Computed values

| Crystal | Symmetry | Theory | Result |
|---|---|---|---|
| Y3Si3O10F | P21/c | r2SCAN | fluorine electric field gradient (Vzz) -2.76 ×10²¹ V/m²; asymmetry parameter of the electric field gradient at F 0.15 |
| C16H36Cu2F12N6O4P2 | P-1 | r2SCAN+rVV10 | average atomic basin volume of nitrogen from Bader analysis 9.9 Å3; average atomic basin volume of hydrogen from Bader analysis 6.0 Å3; average atomic basin volume of copper from Bader analysis 10.7 Å3; average atomic basin volume of carbon from Bader analysis 7.6 Å3; average atomic basin volume of phosphorus from Bader analysis 2.1 Å3; average atomic basin volume of oxygen from Bader analysis 16.3 Å3 |
| LaYPd | P21/c | r2SCAN | C11 67.7 GPa; C12 40.9 GPa; C13 38.7 GPa; C22 64.3 GPa; C23 40.4 GPa; C33 73.2 GPa |
| Pd4Au5Zn | P4/mmm | r2SCAN | ħω_p (intraband, unscreened) 6.02 eV; unscreened plasma energy (minimum over polarisation directions) 5.71 eV; −ε1/ε2 at 633 nm 0.64; solar absorptance at zero transmittance 32 %; VLT (10 nm film) 29 %; hyperbolic window width 0.00 eV |
| BiInTe3 | P2_1/m | r2SCAN+rVV10 | bismuth electric field gradient (Vzz) 5.27 ×10²¹ V/m²; asymmetry parameter of the electric field gradient at Bi 0.70; Bi quadrupolar coupling constant CQ (absolute value) 53.8 MHz; highest Bi NQR frequency 8.60 MHz; indium electric field gradient (Vzz) -9.33 ×10²¹ V/m²; asymmetry parameter of the electric field gradient at In 0.33 |
| Ti3Ru4Al | I4/mmm | r2SCAN | C11 380 GPa; C12 176 GPa; C13 131 GPa; C33 422 GPa; C44 94.8 GPa; C66 150 GPa |
| Tl2UOs3O12 | R-3m | r2SCAN | Curie-Weiss temperature θCW -528 K |
| Mg2NiO4 | Imma | r2SCAN + spin-orbit coupling | r2SCAN gap with SOC 0.58 eV |
| Mn2AmCmO6 | Pmn2_1 | r2SCAN+U | average atomic basin volume of manganese from Bader analysis 7.7 Å3; average atomic basin volume of americium from Bader analysis 16.7 Å3; average Bader volume of Cm 16.3 Å3; average atomic basin volume of oxygen from Bader analysis 11.9 Å3 |
| CsLi2TaSe4 | Ama2 | r2SCAN+rVV10 | cesium electric field gradient (Vzz) -3.59 ×10²¹ V/m²; asymmetry parameter of the electric field gradient at Cs 1; Cs quadrupolar coupling constant CQ (absolute value) 0.297 MHz; highest Cs NQR frequency 0.057 MHz; tantalum electric field gradient (Vzz) -7.37 ×10²¹ V/m²; asymmetry parameter of the electric field gradient at Ta 0.61 |
| Mn3Fe2Sn(PO4)6 | P1 | r2SCAN+U | tin electric field gradient (Vzz) -4.25 ×10²¹ V/m²; asymmetry parameter of the electric field gradient at Sn 0.71 |
| Zr6C3ON2 | C2/m | r2SCAN | rigidity modulus 164 GPa; modulus of elasticity in tension 400 GPa; negative ratio of transverse to axial strain 0.22; ρ_calc 6.89 g cm⁻³; bulk modulus (K) 236 GPa; universal anisotropy index (5G_V/GR + KV/KR − 6) 0.06 |
| Hf4GeC2Bi | P-6m2 | r2SCAN | ρλ product along the least favorable axis 49.1 ×10⁻¹⁶ Ω m² |
| SrMn3(BO3)4 | C2 | r2SCAN+U | average atomic basin volume of strontium from Bader analysis 15.4 Å3; average atomic basin volume of manganese from Bader analysis 7.5 Å3; average atomic basin volume of boron from Bader analysis 1.5 Å3; average atomic basin volume of oxygen from Bader analysis 13.1 Å3 |
| SrCdB2O5 | C2/c | r2SCAN shifted to the HSE06 gap | RI at 589 nm (47° from the c axis) 1.74; nb(589 nm) 1.74; refractive index for 589 nm light polarised at an angle of 37° to the a-axis 1.76 |
| ScRhGa5 | P4/mmm | r2SCAN | interband imaginary permittivity ε″ at 0.5 eV 39; interband imaginary permittivity ε″ at 0.75 eV 31; interband imaginary permittivity ε″ at 1 eV 31; interband imaginary permittivity ε″ at 1.25 eV 24; interband imaginary permittivity ε″ at 1.5 eV 21; interband imaginary permittivity ε″ at 2 eV 24 |
| Tl4Nb2O7 | P-3m1 | r2SCAN+rVV10 | electron effective mass 0.46 m₀ |
| AcMgH5 | Cmcm | HSE06 | theoretical bandgap energy 2.71 eV |
| LiWSbO6 | Pbcn | r2SCAN | cell volume per atom 11.4 Å³/atom |
| Ba2Nb2O7 | Cmc2_1 | r2SCAN | hole effective mass along the a axis 1.2 m₀ |
| LaZn2 | Imma | r2SCAN | ρλ product along the least favorable axis 15.3 ×10⁻¹⁶ Ω m² |
| C18H15AlCl3P | P-1 | HSE06 | theoretical bandgap energy 4.89 eV |
| Cr2TiO8 | C2/c | r2SCAN+rVV10 | effective mass of holes in the b direction 11 m₀; mh* (6° from c) 12 m₀; mh* (6° from a*) 22 m₀ |
| C10H15NO | P2_1 | r2SCAN+rVV10 shifted to the HSE06 gap | static refractive index n(0) 1.64; electronic part of the relative permittivity (εel) 2.70; refractive index at a wavelength of 589 nm 1.66; Δn (long-wavelength limit) 0.119; optical anisotropy Δn (589 nm) 0.129; constringence 54 |